Computed values

Within r2SCAN+rVV10, the reaction Si-O + HCl → Si-Cl + H-O of one molecule with one Si-O bond in borophosphosilicate glass with three B and two P to 14 Si (modelled as Si28B6P4O75) (at one 1.61 Å bond picked as typical, with the attacked Si bonded to 4 O, and the leaving O to 2 Si at an angle of 147° to the bond, at the transition state) (remark: the glass is a bond-switching model; the highest of 2 saddles) is found to have a distance of the departing oxygen atom from the attacked silicon atom of 1.89 Å, a Si–Cl_mol distance at the attacked Si of 2.23 Å, a d(Cl_molecule–H_transferred) of 2.30 Å and an O···H distance (leaving atom to transferred atom) of 0.98 Å.
The reaction Si-O + H2 → Si-H + H-O of one molecule with one Si-O bond in amorphous phase of Zn2SiO4 (1.62 Å Si–O bond, the one site taken for a low TS, attacked Si neighbours 4 O, leaving O neighbours 1 Si and 2 Zn, 120° and 141° to the bond, FS) was studied in r2SCAN+rVV10 (remark: a learned potential made the glass; other bonds change too; reducing the cations instead may be far more favourable; the attacked bond doesn't fully break), where its distance of the departing oxygen atom from the attacked silicon atom equals 1.82 Å, its distance from the molecule-derived attacking H to the attacked Si site equals 1.58 Å, its distance d(H–H) between the molecule's attacking atom and the atom being transferred equals 2.03 Å and its O···H distance (leaving atom to transferred atom) equals 1.00 Å.
The reaction Si-O + NH3 → Si-NH2 + H-O of one molecule with one Si-O bond in amorphous phase of HfSiO4 (at one 1.59 Å bond picked for a low product, with the attacked Si bonded to 4 O, and the leaving O to 1 Si and 1 Hf at an angle of 103° to the bond, in the product) was studied in r2SCAN+rVV10 (remark: a learned potential made the glass; other bonds change too), where its distance of the departing oxygen atom from the attacked silicon atom equals 2.76 Å, its Si–N_mol distance at the attacked Si equals 1.73 Å, its d(N_molecule–H_transferred) equals 3.49 Å and its O···H distance (leaving atom to transferred atom) equals 0.97 Å.
The reaction Si-O + HBr → Si-Br + H-O of one molecule with one Si-O bond in a-SiO2 with OH:Si = 1:6 (Si36O75H6 cell) (state: pre-reaction complex, site: one bond selected for low TS energy, length: 1.63 Å, attacked Si neighbours: 4 O, leaving O neighbours: 2 Si, bond angle at leaving O: 136°) was studied in r2SCAN+rVV10 (remark: the glass is a bond-switching model), where its distance of the departing oxygen atom from the attacked silicon atom equals 1.64 Å, its Si–Br_mol distance at the attacked Si equals 4.29 Å, its d(Br_molecule–H_transferred) equals 1.44 Å and its O···H distance (leaving atom to transferred atom) equals 1.83 Å.
The reaction Si-O + HBr → Si-Br + H-O of one molecule with one Si-O bond in Si30C10O55H30 supercell representing OSG (SiCOH) with 1 terminal methyl per 3 Si (reaction product at one 1.62 Å bond chosen for a low-energy saddle point, where the attacked Si had 4 O neighbours and the leaving O had 2 Si, its other bond lying at 122° to this one) was studied in r2SCAN+rVV10 (remark: the glass is a bond-switching model; the attacked bond doesn't fully break), where its distance of the departing oxygen atom from the attacked silicon atom equals 2.11 Å, its Si–Br_mol distance at the attacked Si equals 2.28 Å, its d(Br_molecule–H_transferred) equals 2.35 Å and its O···H distance (leaving atom to transferred atom) equals 0.97 Å.
Within r2SCAN+rVV10, the reaction Si-O + HF → Si-F + H-O of one molecule with one Si-O bond in amorphous phase of Y2Si2O7 (at one 1.65 Å bond picked for a low product, with the attacked Si bonded to 4 O, and the leaving O to 1 Si and 2 Y at angles of 92° and 122° to the bond, in the product) (remark: a learned potential made the glass; other bonds change too; the molecule falls apart with no barrier) is found to have a distance of the departing oxygen atom from the attacked silicon atom of 3.25 Å, a Si–F_mol distance at the attacked Si of 1.64 Å, a d(F_molecule–H_transferred) of 3.25 Å and an O···H distance (leaving atom to transferred atom) of 0.97 Å.
Within r2SCAN+rVV10, the reaction Si-O + H2 → Si-H + H-O of one molecule with one Si-O bond in amorphous phase of Si4O5N2 (molecule in place ahead of cleavage of one typical 1.63 Å bond, between the attacked Si center with 2 O and 2 N ligands and a leaving O shared by 2 Si at an angle of 152 degrees) (remark: a learned potential made the glass) is found to have a distance of the departing oxygen atom from the attacked silicon atom of 1.63 Å, a distance from the molecule-derived attacking H to the attacked Si site of 3.76 Å, a distance d(H–H) between the molecule's attacking atom and the atom being transferred of 0.75 Å and an O···H distance (leaving atom to transferred atom) of 5.40 Å.